DFT (r2SCAN) run on Na3MoO3N (Pmn21) finished: mean Na Bader volume = 9.2 Å3, mean Mo Bader volume = 12.2 Å3, mean O Bader volume = 20.9 Å3, mean N Bader volume = 22.4 Å3
DFT (r2SCAN) run on hexagonal Bi2MnTi6 (No. 189) finished: Ti 3d contribution to N(EF) in states per eV per Ti atom = 0.81, Mn 3d contribution to N(EF) in states per eV per Mn atom = 0.47, Bi 6s contribution to N(EF) in states per eV per Bi atom = 0.003, Bi 6p contribution to N(EF) in states per eV per Bi atom = 0.054
r2SCAN+rVV10 run on tetragonal Ac5RbTe8 (No. 82) finished: occupied Te 5s band center relative to the valence band maximum = -10.03 eV, number of electrons in occupied 5p states per Te atom = 4.5, occupied Te 5p band center relative to the valence band maximum = -1.68 eV
DFT (r2SCAN) run on cubic IrNb6Ta (No. 200) finished: plasma frequency = 3.42 eV, r.m.s. Fermi speed = 2.67 ×10⁵ m/s, λ × ρ0 = 12.7 ×10⁻¹⁶ Ω m²
r2SCAN+U run on tetragonal Cr2La2BaO7 (No. 139) finished: shear modulus μ = 95.3 GPa, Young's modulus = 240 GPa, Poisson's ratio = 0.26, theoretical density = 6.66 g cm⁻³, bulk modulus under hydrostatic loading = 165 GPa, universal anisotropy factor AU = 0.04
hybrid DFT (HSE06) run on monoclinic InPbAg2Cl8 (No. 10) finished: theoretical energy gap = 0.0 eV
r2SCAN+rVV10 run on K3CeY2Se6 (C2/m) finished: net magnetic moment μ = 0.1 μB/atom
DFT (r2SCAN) run on tetragonal AuPd14Zr (No. 123) finished: optical dielectric constant (real part, 633 nm) = -12, Im(ε) at 633 nm = 20
DFT (r2SCAN) run on tetragonal Pt2RhRu (No. 119) finished: DOS at EF with SOC = 1.07 per eV per atom, atomisation energy per atom including spin-orbit effects = 5.42 eV per atom
DFT (r2SCAN) run on Y2MgSnN (P4/mmm) finished: plasma frequency = 3.73 eV, r.m.s. Fermi speed = 5.30 ×10⁵ m/s, λ × ρ0 = 19.1 ×10⁻¹⁶ Ω m², minimum unscreened plasma frequency = 3.66 eV, maximum Drude plasma frequency = 3.87 eV, ρλ product along the best axis = 18.3 ×10⁻¹⁶ Ω m²
DFT (r2SCAN) run on orthorhombic Pt4Sc2Si3 (No. 64) finished: optical dielectric constant (real part, 633 nm) = 1.0, Im(ε) at 633 nm = 17
DFT (r2SCAN) run on AgAsSeS (Pm) finished: ⟨q_Bader⟩(Ag) = 0.46 e, ⟨q_Bader⟩(As) = 0.66 e, ⟨q_Bader⟩(Se) = -0.41 e, ⟨q_Bader⟩(S) = -0.71 e